Formula, Symmetry, Case, Functional, Calculated VBM–CBM gap [eV]
(11-20) trigonal HgZn2Te3 surface, P3m1, 4.4 Å thin film, HSE06@PBE, 2.63